Computed values

dissociation of adsorbed CHCHCHCHCH into adsorbed CHCHCHCCH and H on Cu(111); r2SCAN+rVV10//rev-vdW-DF2 (remark: the same calculation in rev-vdW-DF2 missed its lab check; the barrier may be too low, as DFT didn't follow the whole path); activation barrier from the adsorbed reactant 1.49 eV
amorphous InGaZnO4, Zn atom (bonded to 3 O; 2.26 Å from the defect) at interstitial H (charge -1; as H on metal; nearest metals In at 1.9 Å, Zn at 2.1 Å, Ga at 2.1 Å, Zn at 2.3 Å and In at 3.1 Å); r²SCAN (remark: such values missed their lab check; a learned potential made the glass; usually not the lowest form at this charge); quadrupole coupling C_Q of ⁶⁷Zn 50.8 MHz; field-gradient asymmetry η 0.33
clean (0001) facet of Ru, reaction Ru(chd)(CO)3 → Ru(chd)(CO)2* + CO* (Ru(chd)(CO)3 = tricarbonyl(1,3-cyclohexadiene)ruthenium) at a full inhibitor layer of trimethoxy(propyl)silane (bound by Si(nPr)(OMe)3 → SiC6H15O3* + ½ H2; 1.9 per nm²), 1.57 nm² surface unit cell; optB88-vdW//r2SCAN+rVV10 (remark: not checked against measurements; the inhibitors move aside, over an unknown barrier); reaction energy (from the separated reactants to the adsorbed products) -1.80 eV
isolated Be⁰–Mn⁰ atom pair, lowest-energy electronic solution found, vs. two non-interacting atoms; scalar-relativistic Hartree-Fock (remark: not checked against measurements); interaction energy (1.4 Å apart) 7.159 eV; interaction energy (1.5 Å apart) 5.622 eV; interaction energy (1.6 Å apart) 4.460 eV; interaction energy (1.8 Å apart) 2.796 eV; interaction energy (2 Å apart) 1.479 eV; interaction energy (2.2 Å apart) 0.830 eV
SiFI* dissociation to SiI* and F* on NiSi(010) with mixed Ni/Si termination (indexed with b < a < c); RPBE//rev-vdW-DF2 (remark: not checked against measurements); reaction energy (each species adsorbed separately) -0.31 eV
Σ39 (752)[-111] symmetric tilt grain boundary in fcc Al; LAK + Landauer transport (remark: the same calculation in r2SCAN missed its lab check); specific resistance 0.393 fΩ m²; mean electron reflection probability 34.9 %; Landauer conductance per area 0.8863 ×10¹⁵ S/m²
NiGa5 (space group I4/mcm), r2SCAN structure; r2SCAN + Boltzmann transport with a constant relaxation time (remark: this method missed its lab check on Hall coefficients for a constant mean free path; the mean Hall coefficient's sign depends on the scattering that is assumed; so anisotropic that a polycrystal's value can lie far from the mean); ordinary weak-field Hall coefficient at 295 K (negative if electron-like) (field along a) 3.70 ×10⁻¹⁰ m³/C; ordinary weak-field Hall coefficient at 295 K (negative if electron-like) (field along c) 3.55 ×10⁻¹⁰ m³/C; ordinary weak-field Hall coefficient at 295 K (negative if electron-like) (averaged over directions) 3.65 ×10⁻¹⁰ m³/C
amorphous SiO2 with one OH group to six Si (modelled as Si36O75H6), reaction Si-O + H2 → Si-H + H-O of one molecule with one Si-O bond, at one 1.61 Å bond picked as typical, with the attacked Si bonded to 4 O, and the leaving O to 2 Si at an angle of 134° to the bond; r2SCAN+rVV10 (remark: this method missed its lab check on reaction energies; the glass is a bond-switching model); free energy of reaction (each gas at 1 bar, 25 °C) 2.03 eV; free energy of reaction (each gas at 1 bar, 400 °C) 2.50 eV; free energy of reaction (each gas at 1 bar, 900 °C) 3.12 eV